First-principles data

r²SCAN+rVV10 run on monoclinic P21/c ZrO2 with 3.12% cation-site Ca doping and 1.56% of O sites vacant for charge compensation, clamped to the polar phase's (001) plane at +1% biaxial strain, in its own lowest orientation, one quasi-random Zr31CaO63 cell (remark: not checked against measurements) finished: energy relative to the polar orthorhombic Pca2_1 film = -28.8 meV per formula unit
r²SCAN run on HfZrO4 (Pc), Al on Hf's site, polar orthorhombic phase, Hf and Zr in alternate (001) planes, charge -1, atom: O with 1 Al at 2.04 Å, 2 Zr at 2.10 to 2.26 Å and 1 Hf at 2.33 Å, 2.0 Å from the defect finished: O Bader charge q (ground state) = -1.42 e, shift in the QTAIM atomic charge of O from its value in the defect-free crystal = -0.08 e
harmonic transition-state theory on rev-vdW-DF2 run on CCHCHCCCH2CH2CO* → CH2CH2CCCHCHC* + CO* on Ir(211) (remark: this method missed its lab check on barriers) finished: 200 °C forward rate constant, log10(k/s⁻¹) = 5.1, 300 °C forward rate constant, log10(k/s⁻¹) = 6.6, 400 °C forward rate constant, log10(k/s⁻¹) = 7.7, log10 kb (s⁻¹ per site, unit coverages) at 300 °C = -0.4
GGA-PBEsol run on monoclinic ZrO2, space group P21/c, with Ti substituted on 6.25% of the cation sublattice, clamped to the polar phase's (111) plane at -1% biaxial strain, in its own lowest orientation, one quasi-random Zr30Ti2O64 cell (remark: not checked against measurements; the monoclinic phase is strongly distorted) finished: smallest pseudocubic lattice constant = 5.054 angstrom, length of the middle pseudocubic axis = 5.157 angstrom, max(apc, bpc, cpc) = 5.368 angstrom
ωB97M-V//ωB97X-D3(BJ) run on gaseous WBr5⁺, cation of: tungsten pentabromide finished: lowest-energy spin multiplicity = 1
rev-vdW-DF2 run on NH3(ads) on Rh(111) precovered with cyclopentadienyl (Cp) groups at 1.9 per nm², 1.57 nm² cell (remark: this method missed its lab check on clean surfaces; the clean surface's cell may differ in width) finished: shift in adsorption energy vs. the clean surface (positive if weaker) = 0.24 eV
LAK on r²SCAN geometries run on amorphous In-Ga-Zn-O (In:Ga:Zn = 3:1:2), O atom (bonded to 4 In and 1 Zn; to 3 In and 1 Zn without the defect; 3.89 Å from the defect) at an O vacancy holding one H (charge +1; as H on metal; the missing O was bonded to 3 In and 1 Ga; nearest metals In at 2.0 Å, In at 2.2 Å, In at 2.3 Å, Ga at 2.8 Å and Zn at 3.2 Å) (remark: such values missed their lab check; a learned potential made the glass; the sign means little, as η is near 1) finished: nuclear quadrupole coupling constant C_Q of ¹⁷O = -1.51 MHz
TASK on r²SCAN geometries run on ZnO (space group P63mc) with 2.08% F occupancy of the O sites (8.8×10²⁰ F atoms per cm³), periodic array of neutral dopants, at the undoped r2SCAN lattice, no spin-orbit coupling (remark: the same calculation in HSE06 missed its lab check) finished: computed host band gap change from the same number of free electrons alone (jellium countercharge, no dopant atoms) = -0.045 eV, optical bandgap increase of the undoped host with as many excess electrons in a homogeneous neutralizing background = 1.059 eV, optical effective mass for the same electron doping modelled by a uniform neutralising background instead of dopants = 0.431 mₑ, unscreened Drude plasma energy with the dopants replaced by jellium at the same free-electron density = 1.68 eV
RPBE//rev-vdW-DF2 run on adsorbed H2O on N/Ti-terminated TiN(100) (remark: the same calculation in rev-vdW-DF2 missed its lab check) finished: chemisorption or physisorption energy (negative if bound) = -0.19 eV
PBE0-D3(BJ)//ωB97X-D3(BJ) run on gas-phase dissociative electron attachment e⁻ + InMe(SH) → In(SH) + CH3⁻ (remark: not checked against measurements) finished: 0 K thermochemical limit for the reaction = 0.93 eV
RPBE run on Al surface vacancy on Al8Mo3(100) (C2/m, Al-terminated), ideal cut, lowest-energy termination, cell with β = 101° (remark: not checked against measurements) finished: effective formation energy at 300 °C relative to the stoichiometric bulk crystal = 0.62 eV
r²SCAN run on Ti at the coincidence interface of Cu(111) with Ti(0001), most stable site, one solute atom per 0.66 nm², matched at 4:3 surface cells, rotated by 30°, Ti strained by -0.6% and -0.6% (remark: an idealized interface, with no sites tried inside the Ti) finished: shortest Ti–Cu interatomic distance involving the solute = 2.52 angstrom, closest Ti-Ti separation at the solute atom = 2.57 angstrom, μ_Hirshfeld(Ti solute) = 0.39 μB, atomic volume of the Ti solute (Voronoi) = 13.3 Å3
HSE06 + transition-state theory with r²SCAN prefactors run on interstitial H in amorphous In-Ga-Zn-O with an In:Ga:Zn atomic ratio of 2:3:1, 174-atom sample no. 7 (remark: a learned potential made the glass; the activation energy is too high, to judge by measurements) finished: log10(D [cm²/s]) (q = +1, T = 100 °C) = -19.2, log10(D [cm²/s]) (q = +1, T = 200 °C) = -15.4, log10(D [cm²/s]) (q = +1, T = 300 °C) = -13.0, log10(D [cm²/s]) (q = +1, T = 400 °C) = -11.3
harmonic transition-state theory on rev-vdW-DF2 run on RuO(CH2CHCHCH2)* → RuO* + CH2CHCHCH2* on Ru(0001) (remark: this method missed its lab check on barriers) finished: 200 °C forward rate constant, log10(k/s⁻¹) = 6.6, 300 °C forward rate constant, log10(k/s⁻¹) = 7.8, 400 °C forward rate constant, log10(k/s⁻¹) = 8.6, log10 kb (s⁻¹ per site, unit coverages) at 300 °C = 7.7
transition-state theory on rev-vdW-DF2//r²SCAN+rVV10 run on clean W(110), reaction Hf(NMe2)4 → C8H23HfN4* + H* (by C-H scission; Hf(NMe2)4 = tetrakis(dimethylamido)hafnium) at a full inhibitor layer of methoxytrimethylsilane (bound by SiMe3(OMe) → SiC4H11O* + ½ H2; 2.7 per nm²), less one molecule per cell,, 1.48 nm² cell, gas at 10 Pa (remark: not checked against measurements; assumes that the H is carried off; its electronic state is in doubt; with estimated vibrations) finished: log10(r_net / s⁻¹) per site at 150 °C, competing reactions neglected = -2.8, log10(r_net / s⁻¹) per site at 250 °C, competing reactions neglected = -3.6, log10(r_net / s⁻¹) per site at 350 °C, competing reactions neglected = -4.1
GGA-PBEsol run on Pca2_1 ZrO2:(Ga,Sc) with 3.12% Ga and 3.12% Sc on the cation sublattice and 1.56% charge-compensating V_O on the O sublattice, stress-free, one quasi-random Zr30GaScO63 cell (remark: not checked against measurements) finished: tr(ε∞)/3 = 5.46
scalar-relativistic MP2 run on isolated neutral V–Br diatomic system, lowest electronic state found, classical scattering by the repulsive part of the potential, by centre-of-mass energy (remark: not checked against measurements; less sure, as one determinant describes the pair poorly) finished: cross section for momentum transfer at an energy of 100 eV = 3.93 Å², cross section for momentum transfer at an energy of 300 eV = 2.40 Å², cross section for momentum transfer at an energy of 1000 eV = 1.22 Å²
r²SCAN run on quartz (SiO2) (No. 154), nitrogen-for-oxygen substitution neighboring a phosphorus-for-silicon substitution, in its lowest form at each charge (remark: the supercell may bias an open shell's anisotropy; not checked against measurements) finished: minimum principal component of the elastic dipole tensor, charge state +1, Fermi level at the valence band maximum (positive for expansion) = -3.5 eV, middle principal elastic dipole moment at charge +1, Fermi level at VBM (sign convention: positive expands the crystal) = -1.5 eV, largest elastic dipole eigenvalue at charge +1, Fermi energy at the valence-band maximum (positive if the lattice expands) = -0.2 eV
PBE0-D3(BJ)//ωB97X-D3(BJ) run on dissociative electron attachment to gas-phase ZrH3 yielding ZrH2⁻ + H (remark: not checked against measurements) finished: 0 K thermochemical limit for the reaction = 2.33 eV
CCSD(T)//ωB97X-D3(BJ) run on gas-phase DEA channel FeH2(CO) + e⁻ → FeH2⁻ + CO (remark: not checked against measurements; a ground state's spin is unsure) finished: 0 K thermochemical limit for the reaction = -0.48 eV
B2GP-PLYP-D3(BJ)//ωB97X-D3(BJ) run on dissociative electron capture by GeH(GeH3) in the gas phase giving GeH + GeH3⁻ (remark: not checked against measurements) finished: 0 K thermochemical limit for the reaction = 0.85 eV
HSE06 on r²SCAN geometries run on amorphous In-Ga-Zn oxide (In:Ga:Zn = 4:2:3), O atom (bonded to 2 In and 2 Zn; 3.18 Å from the defect) at an O vacancy (charge +2; the missing O was bonded to 2 In, 1 Ga and 1 Zn; nearest metals Zn at 1.8 Å, Ga at 2.5 Å, In at 2.6 Å, In at 2.7 Å and Zn at 3.5 Å) (remark: such values missed their lab check; a learned potential made the glass; the structure isn't a minimum in HSE06) finished: nuclear quadrupole coupling constant C_Q of ¹⁷O = -4.40 MHz
r²SCAN run on non-crystalline Ga-Zn oxide of metal composition Ga:Zn = 5:1, hydroxyl's H at interstitial H (charge +1) (remark: such values missed their lab check, which had only other elements; a learned potential made the glass; some sites include a lasting rearrangement of the glass) finished: mean abs(C_Q) for ²H over 8 sites = 0.237 MHz, lower end of the range of ²H C_Q magnitudes at 8 sites = 0.111 MHz, ²H C_Q magnitude (max. of 8 sites) = 0.294 MHz, SD (1σ) of abs(C_Q) for ²H over 8 sites = 0.063 MHz
PBE0-D3(BJ) run on gaseous CoCl2(SMe2) finished: d(Co-Cl), centre to ligand = 2.151 angstrom, d(Co-S), centre to ligand = 2.370 angstrom, intrinsic atomic orbital charge on the central Co = 1.13 e, net Bader charge on the Co center = 1.11 e
HSE06-D3//r²SCAN+rVV10 run on N2H4 on the Si(100)-(2×1):F surface, one F on every dimer atom, coverage 0.85 per nm², intact (remark: not checked against measurements) finished: E_slab+ads − E_slab − E_ads,free = -0.73 eV
HISS run on a Si dangling bond (backed by three Si) near the interface of Si2N2O on Si(001), 1.0 Å into the Si from interface 2, total charge -1, reaction: Si-H + H in a bond of the channel → bare Si + H2 (remark: one path at one site in one model; the bonds that change differ from those named; the products have a lower arrangement; the same calculation in HSE06 missed its lab check) finished: energy of the final state relative to the neutral dangling bond alone, H2 in the gas and an electron at the conduction edge of Si = 0.69 eV
HSE06 (partly with r²SCAN force constants) + T-matrix and Boltzmann transport run on 3C-SiC (No. 216), lanthanum-for-silicon substitution, charge -1, no free-carrier scattering, 1e20 defects/cm³ (remark: the same calculation in r2SCAN missed its lab check on dopants that give free carriers; from a small supercell, whose images affect the defect strongly) finished: average defect scattering rate of 2 THz phonons from mass contrast alone = 1.4 ns⁻¹, average defect scattering rate of 3 THz phonons from mass contrast alone = 13 ns⁻¹, average defect scattering rate of 4 THz phonons from mass contrast alone = 120 ns⁻¹, average defect scattering rate of 6 THz phonons from mass contrast alone = 240 ns⁻¹, average defect scattering rate of 8 THz phonons from mass contrast alone = 75 ns⁻¹, average defect scattering rate of 12 THz phonons from mass contrast alone = 61 ns⁻¹
r²SCAN+rVV10 run on hydrogenated amorphous silicon, with 10% H (modelled as H12Si108), reaction Si-H + H2O → Si-OH + H2 of one molecule with one Si-H bond, at one 1.5 Å bond picked for a low transition state, with the attacked Si bonded to H at 1.50, Si at 2.32, Si at 2.37 and Si at 2.38 Å, and the leaving H to 1 Si, with the molecule beside it, before it reacts (remark: a learned potential made the glass; other bonds change too) finished: Si–H distance (attacked atom to leaving atom) = 1.50 angstrom, d(Si–O) between the attacked atom and the O from the molecule = 4.33 angstrom, separation of the migrating hydrogen from the molecule-derived oxygen = 0.98 angstrom, interatomic distance from the departing H to the transferring H = 3.10 angstrom
rev-vdW-DF2 run on SiH3 on Si-precovered (15.4 nm⁻²), Si-terminated C54-TiSi2(111), 1.36 nm² cell (remark: this method missed its lab check on clean surfaces; the surface itself rearranges; the layer rearranges into a lower form than its reference; the layer is metastable) finished: formation energy with SiH4(g) and H2(g) as reference states = -1.03 eV, shift in adsorption energy vs. the clean surface (positive if weaker) = -0.63 eV
rev-vdW-DF2 run on AbC AcB-stacked antiparallel bilayer HfS2, sites lettered from the bottom, anions in capitals, in an applied vertical field D/ε0, positive upward, atoms held fixed, steps are vacuum above minus below, without the applied field's own drop (remark: not checked against measurements) finished: potential step ΔV under a vertical field of -2 V/nm = -1857.7 mV, potential step ΔV under a vertical field of -1 V/nm = -905.2 mV, potential step ΔV under a vertical field of -0.4 V/nm = -333.8 mV, potential step ΔV under a vertical field of 0 V/nm = 47.2 mV, potential step ΔV under a vertical field of 0.4 V/nm = 428.3 mV, potential step ΔV under a vertical field of 1 V/nm = 999.8 mV
r²SCAN run on amorphous InGaZnO4 of low density (5.24 g/cm³), In atom (bonded to 5 O; 2.62 Å from the defect) at an O vacancy holding two H (charge +2; as one H on metal and a hydroxyl; the missing O was bonded to 2 In and 2 Zn; nearest metals Zn at 1.9 Å, Zn at 2.0 Å, In at 2.3 Å, In at 2.7 Å and Ga at 3.5 Å) (remark: such values missed their lab check, which had only other elements; a learned potential made the glass; the sign means little, as η is near 1) finished: ¹¹⁵In quadrupolar coupling constant C_Q = -390 MHz, asymmetry ηQ of the quadrupole coupling tensor = 0.99
r²SCAN on r²SCAN+rVV10 geometries run on AlN(10-10), with one OH on each top Al and one H on each top N, surface O atom (bonded to H and Al, and to Hf of the adsorbate; donating an H bond to O; level with the adsorbate-free surface's top heavy atom) beside the adsorbed product of the step O-H* + Hf(NMe2)4 → O-Hf(NMe2)3* + HNMe2, coverage 1.08 per nm² (remark: the surface is metastable, as it has a lower form; the product may have lower forms) finished: ground-state QTAIM charge of O = -1.48 e, Bader charge of O with the core hole (hole charge included) = -0.89 e